First-principles data

Formula  Theory  Shortest distance across [Å]  Interface dipole [eV]
Nb<sub>4</sub>O<sub>5</sub> (100) (P4<sub>2</sub>/nmc) on a NaCl (110) (Fm-3m) substrate  r²SCAN+rVV10  2.10  1.88
Pd<sub>2</sub>Si (10-10) (P-62m) on a BN (110) (F-43m) substrate  r²SCAN+rVV10  1.94  -0.766